DFT results

Calculations on the β-In0.5Ga1.5O3/β-Al0.75In0.5Ga0.75O3 interface, coherently strained to (001)-oriented β-Al0.75In0.5Ga0.75O3 with a dielectric-dependent hybrid with spin–orbit coupling yield a band offset CBM(β-Al0.75In0.5Ga0.75O3) − CBM(β-In0.5Ga1.5O3) of 0.361 eV, a calculated energy gap of β-In0.5Ga1.5O3 of 4.558 eV and a calculated energy gap of β-Al0.75In0.5Ga0.75O3 of 4.942 eV.

Calculations on the In0.375Ga0.625As0.5Sb0.5/In0.375Ga0.625Sb interface, coherently strained to (110)-oriented GaSb with HSE06 with spin–orbit coupling yield a band offset CBM(In0.375Ga0.625Sb) − CBM(In0.375Ga0.625As0.5Sb0.5) of 0.547 eV and a calculated energy gap of In0.375Ga0.625As0.5Sb0.5 of 0.194 eV.

With HSE06 with spin–orbit coupling, we obtain for In0.5Ga0.5As0.375P0.625/GaAs on GaAs(001) a band offset CBM(GaAs) − CBM(In0.5Ga0.5As0.375P0.625) of 0.019 eV, a band offset VBM(In0.5Ga0.5As0.375P0.625) − VBM(GaAs) of -0.175 eV, a calculated energy gap of In0.5Ga0.5As0.375P0.625 of 1.461 eV and a calculated energy gap of GaAs of 1.304 eV.

With HSE06 with spin–orbit coupling, we obtain for the AlAs0.8125Sb0.1875/GaAs interface, coherently strained to (110)-oriented GaAs a band offset CBM(GaAs) − CBM(AlAs0.8125Sb0.1875) of 0.056 eV, a band offset VBM(AlAs0.8125Sb0.1875) − VBM(GaAs) of -0.154 eV, a calculated energy gap of AlAs0.8125Sb0.1875 of 1.402 eV and a calculated energy gap of GaAs of 1.304 eV.

With HSE06 with spin–orbit coupling, we obtain for the In0.1875Al0.8125P/AlAs0.9375P0.0625 interface, coherently strained to (001)-oriented GaAs a band offset CBM(AlAs0.9375P0.0625) − CBM(In0.1875Al0.8125P) of 0.227 eV, a band offset VBM(In0.1875Al0.8125P) − VBM(AlAs0.9375P0.0625) of -0.279 eV, a calculated energy gap of In0.1875Al0.8125P of 2.039 eV and a calculated energy gap of AlAs0.9375P0.0625 of 1.987 eV.

Calculations on the AlSb/InAs interface, coherently strained to (001)-oriented In0.25Ga0.75Sb with HSE06 with spin–orbit coupling yield a band offset CBM(InAs) − CBM(AlSb) of -1.442 eV, a band offset VBM(AlSb) − VBM(InAs) of 0.080 eV, a calculated energy gap of AlSb of 1.455 eV and a calculated energy gap of InAs of 0.094 eV. Experimentally, the interface of AlSb with InAs has a conduction band offset of 1.35 eV (AlSb's edge is the higher, InAs Gamma minimum to AlSb X minima). Experimentally, the interface of InAs with AlSb has a valence band offset of 0.11 eV (AlSb's edge is the higher, 300 K).

With HSE06 with spin–orbit coupling, we obtain for the Al0.875Ga0.125As0.625Sb0.375/Al0.25Ga0.75As0.4375Sb0.5625 interface, coherently strained to (001)-oriented InP a band offset CBM(Al0.25Ga0.75As0.4375Sb0.5625) − CBM(Al0.875Ga0.125As0.625Sb0.375) of -0.056 eV, a band offset VBM(Al0.875Ga0.125As0.625Sb0.375) − VBM(Al0.25Ga0.75As0.4375Sb0.5625) of -0.415 eV, a calculated energy gap of Al0.875Ga0.125As0.625Sb0.375 of 1.511 eV and a calculated energy gap of Al0.25Ga0.75As0.4375Sb0.5625 of 1.040 eV.

With HSE06 with spin–orbit coupling, we obtain for the AlAs0.75Sb0.25/CdS0.5625Se0.4375 interface, coherently strained to (110)-oriented GaP0.3125Sb0.6875 (remark: this method failed a lab check: barrier for electrons) a band offset CBM(CdS0.5625Se0.4375) − CBM(AlAs0.75Sb0.25) of -0.928 eV.

With HSE06 with spin–orbit coupling, we obtain for In0.6875Ga0.3125As0.5P0.5/InP on InP(001) a band offset CBM(InP) − CBM(In0.6875Ga0.3125As0.5P0.5) of 0.167 eV, a band offset VBM(In0.6875Ga0.3125As0.5P0.5) − VBM(InP) of 0.272 eV, a calculated energy gap of In0.6875Ga0.3125As0.5P0.5 of 0.945 eV and a calculated energy gap of InP of 1.384 eV.

With HSE06 with spin–orbit coupling, we obtain for GaP/AlAs0.3125P0.6875 on GaAs0.25P0.75(001) a band offset CBM(AlAs0.3125P0.6875) − CBM(GaP) of -0.443 eV, a band offset VBM(GaP) − VBM(AlAs0.3125P0.6875) of 0.403 eV, a calculated energy gap of GaP of 2.075 eV and a calculated energy gap of AlAs0.3125P0.6875 of 2.035 eV.

With HSE06 with spin–orbit coupling, we obtain for the Si/Si0.875Ge0.125 interface, coherently strained to (001)-oriented Ge a band offset CBM(Si0.875Ge0.125) − CBM(Si) of 0.097 eV, a band offset VBM(Si) − VBM(Si0.875Ge0.125) of -0.072 eV, a calculated energy gap of Si of 0.469 eV and a calculated energy gap of Si0.875Ge0.125 of 0.494 eV.

With HSE06 with spin–orbit coupling, we obtain for the InP/In0.625Ga0.375As0.8125P0.1875 interface, coherently strained to (001)-oriented AlAs0.5Sb0.5 a band offset CBM(In0.625Ga0.375As0.8125P0.1875) − CBM(InP) of -0.298 eV, a band offset VBM(InP) − VBM(In0.625Ga0.375As0.8125P0.1875) of -0.362 eV, a calculated energy gap of InP of 1.334 eV and a calculated energy gap of In0.625Ga0.375As0.8125P0.1875 of 0.674 eV.